Simulation summary

Compound, Case, Theory, Remark, Result
Br_Si defect in the terminating Si plane of the C54 TiSi2(111) surface, "axes a < b < c, Br relaxes off the site", BEEF-vdW on rescaled rev-vdW-DF2 geometries, the same calculation in rev-vdW-DF2 missed its lab check on pure metals; the clean surface is partly reconstructed, "energy to replace one silicon atom with bromine, referred to gaseous HBr less half a molecule of H2 and to solid silicon -1.22 eV; solute segregation energy (zero at the corresponding site 4.4 Å deep, negative where this site is more stable) -3.79 eV"
Al(111) with one top-layer Al atom replaced by Cu, -, RPBE on rescaled rev-vdW-DF2 geometries, the same calculation in rev-vdW-DF2 missed its lab check on pure metals, "reaction energy ΔE for host + Cu(s) → Cu-substituted host + Al(s) -0.08 eV; solute segregation energy (zero at the corresponding site 4.7 Å deep, negative where this site is more stable) 0.02 eV"
Ir substituting for one Mo atom at a depth of 3.1 Å in Si-terminated tetragonal MoSi2(112), -, r2SCAN+rVV10 on rescaled rev-vdW-DF2 geometries, the same calculation in rev-vdW-DF2 missed its lab check on pure metals, "reaction energy ΔE for host + Ir(s) → Ir-substituted host + Mo(s) 0.28 eV; solute segregation energy (zero at the corresponding site 5.0 Å deep, negative where this site is more stable) -0.25 eV"
IrAl(110) slab with one S atom substituted at the Al site 2.2 Å below its Al/Ir-terminated surface, -, BEEF-vdW on rescaled rev-vdW-DF2 geometries, the same calculation in rev-vdW-DF2 missed its lab check on pure metals, "substitution energy of S for Al (S referenced to gas-phase H2S minus H2, Al to solid Al) 3.61 eV; solute segregation energy (zero at the corresponding site 4.4 Å deep, negative where this site is more stable) -0.77 eV"
Si in place of one Ni atom 0.3 Å below the Ni/Si-terminated NiSi(111) surface, axes b < a < c, RPBE on rescaled rev-vdW-DF2 geometries, the same calculation in rev-vdW-DF2 missed its lab check on pure metals, "Si_Ni defect formation energy (μ_Si from solid Si, μ_Ni from ferromagnetic bulk Ni) 1.18 eV; solute segregation energy (zero at the corresponding site 4.0 Å deep, negative where this site is more stable) -1.09 eV"
Ru(10-10) with one top-layer Ru atom replaced by Ta, -, RPBE on rescaled rev-vdW-DF2 geometries, the same calculation in rev-vdW-DF2 missed its lab check on pure metals, "reaction energy ΔE for host + Ta(s) → Ta-substituted host + Ru(s) -0.95 eV; solute segregation energy (zero at the corresponding site 4.6 Å deep, negative where this site is more stable) -0.20 eV"
B in place of one Ni atom 4.2 Å below the Al/Ni-terminated NiAl(110) surface, -, r2SCAN+rVV10 on rescaled rev-vdW-DF2 geometries, the same calculation in rev-vdW-DF2 missed its lab check on pure metals, "B-for-Ni substitutional energy with μ(B) = E(BH3, gas) − (3/2)E(H2, gas) and μ(Ni) = E(FM bulk Ni) per atom 1.80 eV"
one Mo atom replacing one Si atom 2.7 Å under the Si-terminated (011) face of IrSi, axes b < a < c, RPBE on rescaled rev-vdW-DF2 geometries, "the same calculation in rev-vdW-DF2 missed its lab check on pure metals; a whole plane shifted sideways, so it may depend on the slab's size", reaction energy ΔE for host + Mo(s) → Mo-substituted host + Si(s) 1.93 eV
stepped Mo(321) with one Mo atom at a depth of 4.0 Å replaced by Ga, -, r2SCAN+rVV10 on rescaled rev-vdW-DF2 geometries, the same calculation in rev-vdW-DF2 missed its lab check on pure metals, formation energy of substitutional Ga at the Mo site relative to GaH3(g) − 3/2 H2(g) and Mo(s) -1.67 eV
Rh(100) with one top-layer Rh atom replaced by Si, -, BEEF-vdW on rescaled rev-vdW-DF2 geometries, the same calculation in rev-vdW-DF2 missed its lab check on pure metals, "reaction energy ΔE for host + Si(s) → Si-substituted host + Rh(s) -1.64 eV; solute segregation energy (zero at the corresponding site 3.7 Å deep, negative where this site is more stable) -0.55 eV"
Ge in place of one Ir atom 4.6 Å below the stepped Ir(211) surface, -, rev-vdW-DF2, this method missed its lab check on pure metals, reaction energy ΔE for host + Ge(s) → Ge-substituted host + Ir(s) 0.62 eV
S in place of one Si atom in the top plane of the Si-terminated NbSi2(10-12) surface, -, RPBE on rescaled rev-vdW-DF2 geometries, the same calculation in rev-vdW-DF2 missed its lab check on pure metals, "substitution energy of S for Si (S referenced to gas-phase H2S minus H2, Si to solid Si) -0.84 eV; solute segregation energy (zero at the corresponding site 4.1 Å deep, negative where this site is more stable) -1.77 eV"